Calculated properties

formula	symmetry	system	theory	κL along c at 300 K (HSE06, phonon BTE) [W/(m·K)]
Ag₂BeSiO₄	No. 1	temperature: 300	DFT-HSE06	2.08